Calculated properties

[LDA] Ti-Co-Ir compound TiCoIr (space group Imma) (remark: doubtful: it includes the strain energy of another functional's geometry): energy of mixing ΔE_mix (reference states: TiCo2 and TiIr2, both in space group Fd-3m) = -122.5 meV/atom